Sb3InSe2S2Te2 (Cm), on the lattice of Sb3GaSe2S2Te2 by PET-OMat-S+D3(BJ) (machine-learned potential) => softest optical mode frequency at q = 0 (negative if unstable) 36.60 1/cm
Rb2Sc2F4Br3Cl (I4mm) by PET-MAD-S 1.6 (machine-learned potential) => ΔEf -3.13 eV/atom